Simulation summary

Calculations on Cd₂SiO₄ [I4̄2d] with PBEsol+D3(BJ) (remark: doubtful: it includes the strain energy of another functional's geometry) yield an energy of formation of -1.86 eV per atom.
Calculations on Ba₂AgO₄ [I4/mmm] with DFT (r2SCAN) yield an energy of formation of -1.78 eV per atom.
With DFT-PBEsol, we obtain for YCoC₂ [Amm2] an energy of formation of -0.43 eV per atom.
With r²SCAN+rVV10, we obtain for Lu₂BrClI₄ [Pm] (remark: doubtful: it includes the strain energy of another functional's geometry) an energy of formation of -1.96 eV per atom.
Calculations on Ga5N4As [I-4m2] with DFT-PBEsol yield an energy of formation of -0.34 eV per atom.
With optB88-vdW, we obtain for Cd₃Mg₃Se₅Te [P3m1] (remark: doubtful: it includes the strain energy of another functional's geometry) an energy of formation of -0.90 eV per atom.
With r²SCAN+SOC, we obtain for TaNbAl [I4mm] an energy of formation of -0.18 eV per atom.
With rVV10, we obtain for SrPb2O2F2 [C2/m] an energy of formation of -2.34 eV per atom.
Calculations on Nb₂MoRh [Fm3̄m] with MS2 yield an energy of formation of -0.18 eV per atom.
Calculations on SrH₂PbO₂BrCl [Cm] with rMS-RPBEl yield an energy of formation of -1.46 eV per atom.
With DFT-PBEsol, we obtain for Ba5Bi2OTe [P4/mmm] an energy of formation of -1.54 eV per atom.
With rVV10, we obtain for InAlGa2TeSe3 [Cm] an energy of formation of -0.49 eV per atom.
Calculations on BeZn3O4 [I-42m] with MS-PBEl yield an energy of formation of -1.64 eV per atom.
Calculations on SrNiGe2 [R-3m] with DFT (LDA) (remark: doubtful: it includes the strain energy of another functional's geometry) yield an energy of formation of -0.57 eV per atom.
Calculations on MgH₂CdO₂Cl₂ [P3m1] with rev-vdW-DF2 yield an energy of formation of -1.56 eV per atom.
Calculations on CsLiCdSe₂ [I4̄m2] with hybrid DFT (HSE06) yield an energy of formation of -1.19 eV per atom.
With GAM, we obtain for YNi4Al [Cmmm] an energy of formation of -0.35 eV per atom.
With PET-OMAD-S (machine-learned potential), we obtain for WTaAl₆ [C2/m] an energy of formation of -0.22 eV per atom.
With rMS-RPBEl, we obtain for AuSn₂ [R3̄m] (remark: doubtful: it includes the strain energy of another functional's geometry) an energy of formation of -0.18 eV per atom. Experimentally, AuSn2 (Pbca) has a formation enthalpy of -10.14 kcal/mol (298.15 K).
With DFT (r2SCAN), we obtain for Cu₅AuAs₂ [I4/mmm] an energy of formation of 0.46 eV per atom.
Calculations on Cu₄PtAl₅ [P4/mmm] with hybrid DFT (HSE06) yield an energy of formation of -0.37 eV per atom.
With hybrid DFT (HSE06), we obtain for W₃VC₄ [Cmm2] an energy of formation of -0.18 eV per atom.
With DFT-PBEsol, we obtain for HfNb₃C₂N₂ [Pmmm] an energy of formation of -1.04 eV per atom.
Calculations on ZnBeSe₂ [I4̄2d] with r²SCAN+D3(BJ)-ATM yield an energy of formation of -0.88 eV per atom.